DFT results

| compound | space group | system | theory | remark | result |
|---|---|---|---|---|---|
| diamond cubic Si | Fd-3m | Au on Si's site next to interstitial Cr, in its lowest form at each charge | DD-r2SCAN | the spin is unsure | lowest principal elastic dipole moment at charge +1 and EF = Ev (positive sign: defect expands the lattice) 5.2 eV; median eigenvalue of Pij for q = +1 and EF = Ev (positive = lattice expansion) 5.2 eV; highest principal component of the elastic dipole tensor, P_max (charge state +1, Fermi level at the valence band maximum, positive for expansion of the host) 8.5 eV |
| an intermediate of the gas-phase addition MoO2(acac)2 + BH3 → MoH(O)(BH2O)(acac)2 | - | singlet, with both the old and the new bonds; acac: acetylacetonate | ωB97X-D3(BJ) | - | entropy with respect to the infinitely separated reactants (298 K, 1 bar) -163.0 J/(mol K); additional inter-reactant Mo–B bond distance 2.41 Å; Mayer bond order of the additional Mo–B bond between the two reactants 0.27; Hirshfeld partial charge summed over the first reactant's atoms 0.17 e |
| amorphous InZnO_x (In/Zn = 1/2) | - | O atom (bonded to 2 In and 2 Zn; 3.33 Å from the defect) at interstitial H (charge -1; as H on metal; nearest metals Zn at 1.6 Å, Zn at 1.9 Å, In at 2.2 Å, Zn at 3.0 Å and In at 3.4 Å) | DFT (r2SCAN) | not checked against measurements; a learned potential made the glass; usually not the lowest form at this charge; without the cell's charged background, about 0.2 eV higher per unit of positive charge; with the core hole its sign may differ | initial-state chemical shift of the O 1s binding energy from its mean in the defect-free film 0.40 eV; O 1s binding energy shift in the initial-state approximation, relative to the same atom without the defect 0.07 eV |
| substitutional chlorine impurity (Cl_O) in an amorphous oxide of In and Ga in the atomic ratio 2:1 | - | - | DD-PBE0 | a learned potential made the glass; not checked against measurements; only 4 of 8 sites gave a value; the sites that gave a value needn't be typical; some of the neutral vacancies are shallow in r2SCAN, and may ionise in a larger cell | standard deviation over sites of the Fermi level, counted upwards from the conduction band minimum, at which the ion takes two electrons and parts into a neutral O vacancy and a distant ion (charge +1) 0.34 eV |